| Formula | Space group | Method | Result |
|---|---|---|---|
| AlTi2V2S8 | Imm2, No. 44 | DFT-HSE06 | calculated lowest direct bandgap 1.01 eV |
| Ta4CoSi | I422, No. 97 | DFT-r2SCAN | g(EF) 0.77 per eV per atom |